At the r2SCAN+rVV10 level, hexagonal Am4 Br6 O1 in P6$_3$mc, #186 shows an O magnetic moment of -0.08 μ_B.
According to r2SCAN meta-GGA, monoclinic Am5 O12 Ru2 in C2/m, #12 has a Ru magnetic moment of -1.05 μ_B.